DFT results

Crystal; Case; Theory; Remark; Imag. freq. (rest of host fixed) [cm-1]; Si–C distance for the scissile bond (attacked to departing atom) [angstrom]; Distance of the molecule's attacking hydrogen atom from the attacked silicon atom [angstrom]; Attacking hydrogen–transferred hydrogen separation [angstrom]; Distance between the leaving-group carbon and the transferring hydrogen [angstrom]
hydrogenated amorphous SiCN with 39 atomic percent hydrogen (simulated as Si₃₆N₂₂C₂₈H₅₄); reaction Si-CH3 + H2 → Si-H + CH4 of one molecule with one Si-CH3 bond, TS geometry, one site chosen for a low TS energy (before reaction: bond length 1.86 Å, Si under attack bound to 3 N and 1 C, departing C bound to 3 H and 1 Si at 109°, 112° and 113° from the bond); r²SCAN+rVV10; "the glass is a bond-switching model; other bonds change too"; 1211; 2.16; 1.64; 1.14; 1.36